First-principles data

tetragonal ScInB₂Sb₄ (I-42m) by HSE (remark: doubtful) -> computed E_g 0.3 eV
rhombohedral calcium stannate (R-3), +2% (0001) biaxial strain, out-of-plane dimension fixed by GGA-PBEsol (remark: without LO-TO splitting) -> highest Γ-point phonon frequency 571 1/cm
BaCdS2 (R-3m) by GGA-PBEsol (remark: without LO-TO splitting) -> highest Γ-point phonon frequency 392 1/cm
BaRh2Cu (R-3m) by r²SCAN+D3(BJ) -> atomic volume 22 Å³/atom
trigonal Hg₂PdY₃ (P-3m1) by GGA-PBEsol (remark: without LO-TO splitting) -> highest Γ-point phonon frequency 154 1/cm
tetragonal Cd₃Mg₂Se₅ (I-4m2) by PET-OMAD-S (machine-learned potential) -> arithmetic mean of the Voigt and Reuss shear moduli 13.47 GPa, E_Hill 37.02 GPa, elastic modulus C11 71.93 GPa, elastic modulus C12 32.95 GPa, elastic modulus C13 44.04 GPa, elastic modulus C33 57.31 GPa
rhombohedral CdAg₂GeCl₆ (R3), keeping the Ag₂PbGeCl₆ lattice by r²SCAN -> lowest zone-center optical phonon frequency (negative if imaginary) 18.59 1/cm, mean high-frequency relative permittivity 3.711, orientationally averaged refractive index in the long-wavelength limit 1.926
trigonal Ga₅InSb₆ (P3m1) by GGA-PBEsol -> elastic modulus C44 22.01 GPa, isotropic Poisson ratio (VRH) 0.264, Vickers hardness H_V from an empirical formula 4.182 GPa, speed of sound (longitudinal, polycrystalline) 3.929 km/s, aggregate shear-wave velocity V_S 2.225 km/s, Debye temperature from elastic wave velocities 238.3 K